Relaxed structures from a DFT study of S on As's site at the As core of the 90° Shockley partial in AlAs (F-43m)

They can include metastable forms and reference structures, such as a clean host or a free molecule. Learned potentials proposed many of the starting structures, and made any amorphous part.

The defect in the dipole's cell (Al288As287S, charge -2, net moment 1 μB), relaxed in r2SCAN:
576
Lattice="19.6482 -19.728 0.0167 22.0094 19.728 -0.0284 0 0 16.0645" pbc="T T T"
As 20.441 -16.86 0.016
Al 22.738 -16.033 0.016
As 22.634 -13.573 0.008
As 15.702 -13.54 0.013
Al 18.022 -12.727 0.012
As 17.981 -10.264 0.008
As 11.001 -10.248 0.019
Al 20.302 -9.45 0.004
As 20.326 -6.99 0.004
Al 29.466 -6.246 0.017
Al 8.605 -6.132 0.017
As 29.437 -3.806 0.012
As 8.511 -3.675 0.02
As 36.219 -3.718 0.027
Al 3.808 -2.874 0.013
Al 18.202 -2.863 0
As 18.581 -0.422 -0.006
As 38.2 -0.41 -0.007
Al 28.916 0.26 0.006
Al 1.108 0.41 0.02
Al 7.933 0.398 0.041
Al 35.864 0.436 0
As 28.435 2.716 0.014
As 21.221 2.867 -0.006
As 35.505 2.891 0.004
Al 23.571 3.679 -0.004
Al 37.824 3.722 -0.011
Al 16.696 3.768 -0.003
As 23.655 6.147 -0.003
As 30.71 6.108 0.026
As 16.756 6.212 0
Al 25.997 6.937 0.004
Al 19.055 7.011 -0.005
Al 33.027 6.993 0.002
As 26.012 9.413 -0.002
As 19.062 9.465 -0.001
Al 14.447 10.246 0.009
Al 21.367 10.28 -0.007
Al 28.334 10.254 0.008
As 14.407 12.692 0.036
As 21.315 12.741 -0.009
As 28.298 12.725 -0.006
Al 16.683 13.55 0.005
Al 23.626 13.555 -0.012
As 23.506 16.016 -0.019
Al 18.844 16.857 -0.01
Al 31.667 -2.886 0.104
As 3.444 -0.425 0.075
Al 30.773 3.619 0.066
As 31.357 -0.434 0.228
Al 13.972 0.624 0.25
Al 11.651 0.61 1.361
As 12.249 -3.576 1.86
Al 24.447 0.348 1.868
As 10.976 2.938 1.921
As 16.99 -16.836 2.027
Al 19.3 -16.018 2.027
As 19.183 -13.559 2.02
As 26.073 -13.528 1.99
Al 14.531 -12.711 2.027
Al 21.491 -12.743 2.016
As 21.444 -10.287 2.012
As 28.337 -10.272 1.992
As 14.497 -10.239 2.016
Al 23.748 -9.464 2.011
Al 30.648 -9.491 2.004
Al 9.829 -9.407 2.034
Al 16.829 -9.425 2.019
As 30.622 -7.056 2.008
As 16.855 -6.961 2.021
As 23.752 -7.017 2.009
As 9.836 -6.911 2.023
Al 19.191 -6.15 2.014
Al 26.056 -6.217 2.007
Al 32.898 -6.203 2.045
Al 12.184 -6.06 1.954
As 26.082 -3.778 1.997
As 5.026 -3.682 2.029
As 19.318 -3.691 2.019
Al 28.36 -2.986 2.035
Al 21.661 -2.859 1.999
Al 35.07 -2.872 2.035
Al 14.692 -2.812 1.985
As 22.044 -0.418 1.987
As 34.769 -0.415 2.019
Al 17.541 0.414 2.027
Al 39.342 0.436 1.987
As 24.748 2.822 1.976
As 4.235 2.864 2.004
As 17.778 2.876 2.002
Al 27.144 3.573 1.986
Al 20.088 3.703 2
Al 34.322 3.705 2.035
Al 6.498 3.752 1.964
Al 13.241 3.804 1.968
As 27.182 6.072 1.991
As 13.299 6.241 1.999
As 20.185 6.166 2.001
As 34.22 6.174 2.009
Al 29.519 6.919 2.035
Al 8.721 7.016 1.955
Al 15.605 7.008 2.006
Al 22.503 6.984 2
As 29.524 9.418 2.014
As 15.603 9.455 2.014
As 22.525 9.451 2.001
Al 17.9 10.275 2.004
Al 24.847 10.265 2
As 17.85 12.73 2.003
As 24.808 12.735 1.999
Al 20.144 13.556 1.998
Al 27.128 13.578 2.003
As 20.023 16.014 1.988
Al 22.315 16.843 1.987
As 22.007 19.301 1.99
As 32.822 -3.753 2.079
Al 7.35 -2.799 2.062
S 28.592 -0.706 2.101
As 15.265 -0.418 2.06
Al 4.648 0.417 2.06
As 32.009 2.827 2.089
As 7.027 -0.348 2.182
Al 32.396 0.375 2.255
As 11.792 -0.388 3.675
Al 11.193 -2.759 3.929
As 20.452 -16.856 4.035
Al 22.752 -16.029 4.033
As 22.64 -13.572 4.024
As 15.711 -13.542 4.033
Al 18.029 -12.727 4.03
Al 24.937 -12.743 4.015
As 10.993 -10.275 4.037
As 17.987 -10.266 4.024
As 24.889 -10.292 4.015
Al 20.306 -9.451 4.022
Al 27.192 -9.484 4.005
Al 13.316 -9.397 4.017
As 20.331 -6.993 4.02
As 27.18 -7.048 4.012
As 13.329 -6.907 3.995
Al 29.484 -6.273 4.017
Al 22.646 -6.163 4.018
Al 15.689 -6.117 4.027
Al 8.677 -6.015 4.034
As 29.481 -3.854 4.01
As 15.788 -3.651 4.035
As 22.756 -3.709 4.016
As 36.252 -3.729 4.014
As 8.706 -3.498 4.04
Al 3.786 -2.883 4.028
Al 25.077 -2.887 4.022
Al 18.172 -2.847 4.019
As 3.45 -0.429 4.023
As 25.4 -0.441 3.982
As 38.266 -0.409 4.001
Al 27.757 0.281 4.01
Al 1.13 0.416 4.013
Al 14.089 0.396 4.034
Al 20.919 0.415 4.007
Al 35.944 0.444 3.966
As 28.291 2.728 3.997
As 14.332 2.87 3.96
As 21.23 2.871 4.001
As 35.526 2.89 4.037
As 7.573 3.011 3.998
Al 16.631 3.696 4
Al 23.578 3.676 3.976
Al 37.838 3.725 4.017
Al 9.874 3.787 3.95
As 30.684 6.035 4.046
As 23.667 6.149 3.996
As 9.866 6.233 3.957
As 16.725 6.158 4.009
Al 12.161 7.031 4
Al 19.031 6.979 4.006
Al 26.006 6.952 3.986
Al 33.004 6.957 4.019
As 19.049 9.439 4.007
As 26.032 9.437 4
As 12.148 9.468 4.004
Al 14.45 10.265 4.016
Al 21.355 10.265 4.007
Al 28.359 10.296 4.01
As 14.412 12.71 4.025
As 21.306 12.727 4.005
As 28.357 12.789 4.004
Al 16.697 13.545 4.01
Al 23.616 13.545 4.004
As 23.491 16.006 3.998
Al 18.872 16.856 3.998
Al 31.724 -2.956 4.124
As 18.569 -0.406 4.073
Al 30.72 3.512 4.083
Al 8.048 0.61 4.275
As 31.47 -0.546 4.364
Al 10.369 0.603 5.385
As 28.956 -0.557 5.924
As 10.989 2.936 5.935
Al 19.302 -16.022 6.049
As 19.184 -13.561 6.041
As 26.071 -13.529 6.037
Al 14.519 -12.723 6.035
Al 21.494 -12.742 6.035
As 14.49 -10.251 6.022
As 21.449 -10.283 6.03
As 28.341 -10.276 6.012
Al 23.755 -9.454 6.02
Al 30.646 -9.483 6.029
Al 9.826 -9.411 6.039
Al 16.823 -9.438 6.029
As 16.855 -6.976 6.022
As 23.77 -7.002 6.024
As 30.632 -7.048 6.031
As 9.833 -6.915 6.038
Al 19.188 -6.159 6.025
Al 26.081 -6.197 6.021
Al 12.179 -6.061 6.022
As 26.164 -3.753 6.025
As 5.001 -3.713 6.028
As 19.312 -3.703 6.02
As 12.238 -3.573 6.023
Al 21.649 -2.869 6.019
Al 28.465 -2.932 6.015
Al 35.123 -2.913 6.026
Al 7.313 -2.816 6.032
As 22.002 -0.423 6.018
As 34.927 -0.449 5.97
Al 24.324 0.417 5.988
Al 39.374 0.43 6.011
As 4.225 2.868 6.031
As 17.754 2.873 6.013
As 24.703 2.865 6.003
Al 27.082 3.641 5.975
Al 13.276 3.733 5.977
Al 20.078 3.692 6.004
Al 6.497 3.75 6.032
As 27.154 6.119 6.001
As 13.296 6.187 5.993
As 20.179 6.158 6.013
As 34.207 6.154 6.028
Al 29.498 6.937 6.022
Al 8.723 7.009 5.976
Al 15.595 6.994 6.014
Al 22.501 6.972 6.004
As 15.598 9.446 6.02
As 22.519 9.439 6.012
As 29.517 9.43 6.018
Al 17.901 10.257 6.015
Al 24.842 10.251 6.008
As 17.856 12.71 6.009
As 24.797 12.719 6.009
Al 20.148 13.55 6.015
Al 27.115 13.557 6.007
As 20.031 16.01 6.008
Al 22.324 16.844 6.013
As 22.057 19.308 6.016
As 16.992 -16.844 6.057
Al 32.927 -6.247 6.067
As 32.885 -3.812 6.098
Al 14.651 -2.789 6.061
As 6.751 -0.416 6.106
Al 4.477 0.405 6.072
Al 17.374 0.425 6.066
As 31.979 2.78 6.135
Al 34.298 3.682 6.051
As 14.986 -0.343 6.182
Al 32.625 0.369 6.287
As 10.222 -0.406 7.684
Al 10.828 -2.787 7.938
Al 27.793 0.378 7.862
Al 9.892 3.766 7.949
As 15.69 -13.554 8.049
As 22.643 -13.566 8.043
Al 18.014 -12.733 8.047
Al 24.93 -12.703 8.031
As 17.977 -10.269 8.041
As 24.897 -10.256 8.03
Al 20.299 -9.451 8.037
Al 27.207 -9.458 8.02
Al 13.318 -9.431 8.033
As 13.355 -6.956 8.009
As 20.326 -6.99 8.037
As 27.218 -7.011 8.026
Al 22.645 -6.163 8.03
Al 29.526 -6.218 8.04
Al 8.603 -6.131 8.048
Al 15.703 -6.146 8.032
As 29.579 -3.768 8.032
As 36.263 -3.784 8.021
As 15.832 -3.689 8.027
As 22.759 -3.705 8.03
Al 18.19 -2.865 8.032
Al 25.081 -2.87 8.012
As 18.565 -0.423 8.024
As 25.429 -0.423 7.987
As 38.287 -0.432 8.026
Al 20.886 0.424 8.011
Al 35.977 0.398 7.964
As 28.228 2.824 7.998
As 7.637 2.873 8.012
As 21.208 2.876 8.021
As 14.415 3.021 8.013
Al 23.549 3.695 8.013
Al 37.812 3.711 8.037
Al 16.7 3.77 8.026
As 30.657 6.085 8.041
As 9.861 6.208 7.978
As 16.757 6.216 8.027
As 23.648 6.158 8.022
Al 12.165 6.989 8.001
Al 19.059 7.009 8.026
Al 25.986 6.954 8.016
Al 32.988 6.958 8.029
As 12.152 9.427 8.006
As 26.006 9.425 8.022
As 19.061 9.464 8.03
Al 14.451 10.235 8.036
Al 21.369 10.272 8.026
Al 28.332 10.256 8.027
As 21.314 12.733 8.027
As 28.295 12.727 8.021
Al 16.706 13.499 8.022
Al 23.627 13.546 8.025
As 23.507 16.008 8.024
Al 18.874 16.83 8.023
As 20.452 -16.859 8.06
Al 22.746 -16.028 8.054
As 10.985 -10.275 8.052
As 8.509 -3.674 8.052
Al 3.808 -2.879 8.052
As 3.456 -0.428 8.123
Al 1.127 0.411 8.084
Al 7.931 0.397 8.074
As 35.496 2.838 8.056
Al 30.632 3.588 8.07
As 14.415 12.678 8.061
Al 31.89 -3.021 8.181
Al 13.978 0.623 8.28
As 32.439 -0.616 8.636
Al 11.654 0.608 9.391
As 34.706 -0.604 9.811
As 12.248 -3.576 9.891
As 28.749 -0.478 9.909
As 26.072 -13.533 10.022
Al 21.491 -12.74 10.048
As 14.471 -10.281 10.047
As 21.449 -10.281 10.042
As 28.334 -10.286 10.022
Al 23.755 -9.452 10.04
Al 30.649 -9.528 10.03
Al 16.807 -9.45 10.049
As 30.63 -7.102 10.031
As 23.774 -6.998 10.036
Al 19.178 -6.161 10.045
Al 26.084 -6.189 10.027
Al 12.182 -6.061 9.985
As 19.303 -3.699 10.05
As 26.167 -3.733 10.016
Al 35.119 -3.03 10.039
Al 21.642 -2.864 10.035
Al 28.475 -2.939 10.02
Al 14.69 -2.811 10.019
As 21.967 -0.413 10.033
Al 24.309 0.42 9.998
As 4.239 2.861 10.04
As 10.979 2.935 9.951
As 17.781 2.879 10.036
As 24.695 2.867 10.027
Al 34.193 3.574 10.043
Al 6.5 3.749 9.997
Al 20.092 3.705 10.044
Al 27.067 3.663 10.02
Al 13.244 3.802 10
As 27.149 6.134 10.035
As 34.151 6.077 10.033
As 13.3 6.238 10.03
As 20.188 6.168 10.039
Al 8.72 7.006 9.985
Al 15.607 7.004 10.038
Al 22.508 6.98 10.042
As 15.602 9.45 10.05
As 22.525 9.446 10.04
As 29.516 9.435 10.039
Al 17.901 10.265 10.043
Al 24.85 10.254 10.042
As 17.847 12.72 10.049
As 24.809 12.726 10.038
Al 20.143 13.545 10.039
Al 27.128 13.573 10.036
As 20.02 16.004 10.039
Al 22.312 16.837 10.031
As 21.992 19.295 10.045
As 16.993 -16.846 10.063
Al 19.302 -16.019 10.063
As 19.181 -13.56 10.052
Al 14.478 -12.766 10.054
Al 9.826 -9.406 10.061
As 16.841 -6.98 10.052
As 9.834 -6.911 10.053
Al 32.919 -6.312 10.117
As 5.026 -3.687 10.066
Al 7.35 -2.801 10.096
As 15.268 -0.417 10.095
Al 4.652 0.414 10.104
Al 17.543 0.417 10.066
Al 39.32 0.425 10.052
As 31.761 2.764 10.123
Al 29.495 6.945 10.053
As 32.871 -3.886 10.214
As 7.03 -0.351 10.219
Al 31.003 0.392 10.333
As 11.794 -0.388 11.707
Al 27.665 0.4 11.894
Al 24.933 -12.75 12.045
As 24.88 -10.301 12.044
Al 20.297 -9.458 12.049
Al 27.182 -9.503 12.033
Al 13.313 -9.401 12.046
As 27.164 -7.069 12.036
As 20.327 -6.998 12.046
As 13.328 -6.91 12.025
Al 29.478 -6.349 12.034
Al 22.643 -6.165 12.04
As 29.458 -3.94 12.01
As 22.756 -3.709 12.035
Al 25.077 -2.886 12.02
Al 11.194 -2.759 11.961
As 25.362 -0.431 12.02
As 38.083 -0.422 11.991
Al 35.684 0.402 11.985
As 28.23 2.815 12.042
As 14.333 2.871 11.995
As 35.462 2.856 12.032
As 7.575 3.007 12.031
Al 16.633 3.695 12.036
Al 37.801 3.695 12.026
Al 9.875 3.782 11.982
As 9.864 6.226 11.988
As 16.726 6.157 12.044
Al 12.16 7.021 12.035
Al 19.032 6.98 12.047
Al 32.996 6.96 12.044
As 12.144 9.456 12.043
Al 21.355 10.262 12.047
Al 28.359 10.295 12.049
As 21.304 12.725 12.047
As 28.358 12.788 12.039
Al 23.616 13.541 12.042
As 23.489 16.002 12.039
Al 18.842 16.852 12.035
As 20.455 -16.86 12.067
Al 22.754 -16.031 12.065
As 15.683 -13.568 12.057
As 22.635 -13.575 12.054
Al 18.008 -12.743 12.056
As 10.991 -10.275 12.062
As 17.976 -10.28 12.052
Al 15.687 -6.12 12.058
Al 8.678 -6.016 12.066
As 15.785 -3.653 12.068
As 36.23 -3.745 12.096
As 8.708 -3.499 12.073
Al 3.785 -2.886 12.064
Al 18.168 -2.848 12.057
As 3.441 -0.432 12.062
As 18.561 -0.406 12.12
Al 1.118 0.411 12.058
Al 14.091 0.397 12.069
Al 20.907 0.419 12.082
As 21.229 2.873 12.053
Al 30.635 3.623 12.12
Al 23.577 3.681 12.064
As 30.655 6.107 12.083
As 23.667 6.152 12.052
Al 26.009 6.946 12.068
As 19.047 9.442 12.051
As 26.034 9.431 12.053
Al 14.453 10.23 12.069
As 14.417 12.666 12.109
Al 16.69 13.526 12.064
Al 31.677 -3.056 12.198
Al 8.053 0.607 12.309
As 31.144 -0.648 12.588
Al 10.373 0.603 13.419
As 28.884 -0.66 13.719
As 28.333 -10.284 14.043
Al 23.743 -9.468 14.049
As 23.75 -7.019 14.049
Al 26.057 -6.223 14.042
As 26.094 -3.781 14.04
As 19.319 -3.703 14.049
Al 28.4 -3.067 13.998
Al 39.263 0.416 14.017
As 10.989 2.936 13.97
Al 13.275 3.734 14.012
As 13.295 6.187 14.031
Al 8.72 7.003 14.007
As 24.8 12.717 14.047
Al 27.118 13.554 14.042
As 20.012 16.024 14.046
Al 22.308 16.851 14.042
As 21.981 19.31 14.029
As 16.972 -16.849 14.064
Al 19.289 -16.03 14.069
As 19.173 -13.569 14.066
As 26.068 -13.533 14.068
Al 21.484 -12.751 14.063
Al 14.525 -12.715 14.065
As 21.438 -10.292 14.059
As 14.494 -10.244 14.05
Al 30.639 -9.493 14.067
Al 9.829 -9.408 14.071
Al 16.827 -9.436 14.059
As 30.608 -7.057 14.078
As 16.858 -6.974 14.052
As 9.835 -6.914 14.069
Al 19.192 -6.159 14.055
Al 32.898 -6.247 14.122
Al 12.182 -6.059 14.053
As 5.005 -3.716 14.06
As 12.239 -3.571 14.055
Al 21.658 -2.868 14.054
Al 35.052 -2.905 14.091
Al 7.316 -2.818 14.064
Al 14.652 -2.788 14.095
As 6.754 -0.417 14.138
As 22.042 -0.428 14.064
As 34.745 -0.442 14.061
Al 4.482 0.405 14.101
Al 17.371 0.425 14.111
Al 24.403 0.36 14.128
As 24.73 2.83 14.071
As 4.226 2.867 14.062
As 17.753 2.873 14.052
As 31.976 2.854 14.099
Al 27.119 3.574 14.102
Al 6.498 3.748 14.063
Al 20.077 3.691 14.054
Al 34.295 3.707 14.063
As 27.174 6.074 14.082
As 20.179 6.158 14.053
As 34.213 6.175 14.05
Al 29.5 6.949 14.093
Al 15.597 6.985 14.054
Al 22.5 6.974 14.054
As 15.602 9.434 14.071
As 22.521 9.44 14.052
As 29.517 9.438 14.063
Al 17.897 10.267 14.059
Al 24.844 10.25 14.054
As 17.848 12.724 14.069
Al 20.14 13.56 14.051
As 32.818 -3.804 14.195
As 14.983 -0.342 14.219
Al 32.45 0.429 14.326
As 10.223 -0.407 15.717
As 13.363 -6.942 16.04
Al 10.83 -2.788 15.971
Al 25.071 -2.822 16.045
As 25.713 -0.468 15.991
As 7.637 2.875 16.045
As 14.411 3.021 16.047
Al 9.891 3.769 15.983
As 9.859 6.212 16.012
Al 12.163 6.997 16.038
As 12.148 9.438 16.048
Al 24.922 -12.715 16.062
As 24.881 -10.272 16.061
Al 27.189 -9.479 16.051
Al 13.333 -9.413 16.063
As 27.171 -7.041 16.058
Al 22.645 -6.166 16.063
Al 15.713 -6.138 16.063
As 15.841 -3.683 16.059
As 22.762 -3.713 16.058
Al 20.913 0.409 16.053
